DFT results

## D024 Pt₃Ti, W_{Ti} defect (site 1 of 2), on 1 of 8 sublattice sites
DFT (PBEsol) results
electronic DOS in a window of about ±0.4 eV centered on the Fermi energy: 0.621 states/eV per atom

## palladium platinum nickel germanide PdPt₂NiGe₂ (P3m1, no. 156), Cu_{Pt} defect (next to 4 Ge, 3 Pd and 3 Pt), on 1 of 12 sublattice sites
r2SCAN+SOC results
electronic DOS in a window of about ±0.4 eV centered on the Fermi energy: 0.339 states/eV per atom

## Ti (P6/mmm), Pt substituting for Ti (14-fold site), 1 in 36
hybrid DFT (HSE06) results
electronic DOS in a window of about ±0.4 eV centered on the Fermi energy: 0.635 states/eV per atom

## Mg2FeRh4Ge (P4/mmm)
DFT (PBEsol) results
electronic DOS in a window of about ±0.4 eV centered on the Fermi energy: 0.348 states/eV per atom
degree of spin polarisation around E_F: -4.60 %
largest on-site spin moment: 3.294 Bohr magnetons

## Ta2Pt9Ag (P4/mmm), neutral Pt vacancy (site 3 of 4), 24-atom cell
revTPSS results
electronic DOS in a window of about ±0.4 eV centered on the Fermi energy: 0.453 states/eV per atom

## intermetallic Pd₃Bi (Pmma, no. 51), P_{Bi} defect (site 2 of 2), on 1 of 8 sublattice sites
r2SCAN+D3(BJ) results
electronic DOS in a window of about ±0.4 eV centered on the Fermi energy: 0.477 states/eV per atom

## La₈P₃NTe₄ (R-3m, no. 166)
optB88-vdW results
electronic DOS in a window of about ±0.4 eV centered on the Fermi energy: 0.415 states/eV per atom

## titanium vanadium indium carbide TiVInC (P-3m1, no. 164), Va_{Ti}[0] defect, 32 atoms per supercell
DFT (r2SCAN) results
electronic DOS in a window of about ±0.4 eV centered on the Fermi energy: 0.614 states/eV per atom

## hafnium palladium silicide Hf₂PdSi₂ (Immm, no. 71), Al_{Si} defect, on 1 of 16 sublattice sites
DFT (r2SCAN) results
electronic DOS in a window of about ±0.4 eV centered on the Fermi energy: 0.508 states/eV per atom

## intermetallic V₃Pd₂ (I4/mmm, no. 139)
HSEsol results
electronic DOS in a window of about ±0.4 eV centered on the Fermi energy: 0.611 states/eV per atom

## hafnium tantalum tin sulfide HfTaSn₂S₈ (C2/m, no. 12)
rVV10 results
electronic DOS in a window of about ±0.4 eV centered on the Fermi energy: 0.259 states/eV per atom

## intermetallic ScNbRuRh (F-43m, no. 216)
DFT (r2SCAN) results
electronic DOS in a window of about ±0.4 eV centered on the Fermi energy: 0.784 states/eV per atom

## θ-TaN, vanadium replacing Ta, on 1 of 18 sublattice sites
hybrid DFT (HSE06) results
electronic DOS in a window of about ±0.4 eV centered on the Fermi energy: 0.028 states/eV per atom

## intermetallic Mg₂CdSc₆In₃ (C2/m, no. 12)
DFT-LDA results
electronic DOS in a window of about ±0.4 eV centered on the Fermi energy: 0.927 states/eV per atom

## Zn2ScAs2 (P-3m1)
HISS results
electronic DOS in a window of about ±0.4 eV centered on the Fermi energy: 0.329 states/eV per atom

## intermetallic TiRh₄Zn₂Al (P4/mmm, no. 123), v_{Ti}[0] defect, 32 atoms per supercell
DFT (PBEsol) results
electronic DOS in a window of about ±0.4 eV centered on the Fermi energy: 0.403 states/eV per atom

## sodium gold germanide NaAuGe (Imm2, no. 44), v_{Au}[0] defect, 24 atoms per supercell
r2SCAN+SOC results
electronic DOS in a window of about ±0.4 eV centered on the Fermi energy: 0.282 states/eV per atom

## Ni₂YbB₂C (I4/mmm, no. 139)
hybrid DFT (HSE06) results
electronic DOS in a window of about ±0.4 eV centered on the Fermi energy: 0.236 states/eV per atom

## C15 NbCo2 (Fd-3m), Lu substituting for Nb, 1 in 8
DFT-LDA results
electronic DOS in a window of about ±0.4 eV centered on the Fermi energy: 1.604 states/eV per atom
degree of spin polarisation around E_F: -4.62 %
total magnetization of the cell: 3.166 Bohr magnetons
largest on-site spin moment: 0.214 Bohr magnetons

## intermetallic Ti₂NbZn (I4/mmm, no. 139)
WC results
electronic DOS in a window of about ±0.4 eV centered on the Fermi energy: 1.051 states/eV per atom

## Ca3Pt8In (R3m), Cd substituting for In, 1 in 4
hybrid DFT (HSE06) results
electronic DOS in a window of about ±0.4 eV centered on the Fermi energy: 0.384 states/eV per atom

## La2Cu2GeSn (P-6m2), As substituting for Ge, 1 in 4
DFT (r2SCAN) results
electronic DOS in a window of about ±0.4 eV centered on the Fermi energy: 0.557 states/eV per atom

## RuBC (Amm2, no. 38)
DFT (PBEsol) results
electronic DOS in a window of about ±0.4 eV centered on the Fermi energy: 0.591 states/eV per atom
polycrystalline shear modulus in the Voigt-Reuss-Hill approximation: 166.7 GPa
polycrystalline Young's modulus (Hill): 424.0 GPa
Hill-averaged Poisson ratio: 0.272
longitudinal wave velocity of the polycrystalline aggregate: 8.309 km s⁻¹
polycrystalline shear wave velocity: 4.652 km s⁻¹

## MgYPd (P-62m), Mn substituting for Mg, 1 in 9
HSEsol results
electronic DOS in a window of about ±0.4 eV centered on the Fermi energy: 0.625 states/eV per atom
degree of spin polarisation around E_F: -1.24 %
total magnetization of the cell: 4.812 Bohr magnetons
largest on-site spin moment: 4.519 Bohr magnetons

## intermetallic YScZnIn (F-43m, no. 216), Y_{Zn}[0] defect, 32 atoms per supercell
DFT (r2SCAN) results
electronic DOS in a window of about ±0.4 eV centered on the Fermi energy: 0.820 states/eV per atom

## intermetallic YPd₉In₂ (P4/mmm, no. 123), Ni_{Pd} defect (site 4 of 4), on 1 of 18 sublattice sites
SOGGA results
electronic DOS in a window of about ±0.4 eV centered on the Fermi energy: 0.781 states/eV per atom
degree of spin polarisation around E_F: -9.67 %
total magnetization of the cell: 0.846 Bohr magnetons
largest on-site spin moment: 0.448 Bohr magnetons

## SnLa₄AsS₂ (P2/m, no. 10)
hybrid DFT (HSE06) results
electronic DOS in a window of about ±0.4 eV centered on the Fermi energy: 0.262 states/eV per atom

## intermetallic LaPdIn₄ (P2₁/m, no. 11)
rev-vdW-DF2 results
electronic DOS in a window of about ±0.4 eV centered on the Fermi energy: 0.374 states/eV per atom

## intermetallic Ni₂CuAl₃ (P2₁/m, no. 11), v_{Ni}[0] defect (site 1 of 2), 24 atoms per supercell
WC results
electronic DOS in a window of about ±0.4 eV centered on the Fermi energy: 0.300 states/eV per atom

## intermetallic Ca₂ZrPd₉ (P4/mmm, no. 123), v_{Pd}[0] defect (site 3 of 4), 24 atoms per supercell
TM results
electronic DOS in a window of about ±0.4 eV centered on the Fermi energy: 0.600 states/eV per atom

## barium copper oxide Ba₂CuO₃ (Immm, no. 71), Y_{Ba} defect, on 1 of 10 sublattice sites
r2SCAN+SOC results
remark: doubtful: the average over energy may be far from the value at the Fermi level itself, and can even change the other way
electronic DOS in a window of about ±0.4 eV centered on the Fermi energy: 0.174 states/eV per atom

## Sc5SeS5 (P-1)
HSE12s results
electronic DOS in a window of about ±0.4 eV centered on the Fermi energy: 0.307 states/eV per atom